Ba2SmInTe5 (space group Cmc2_1, No. 36), r2SCAN+rVV10 optimized structure; DD-r2SCANH (remark: 4f levels left out); computed Eg 1.62 eV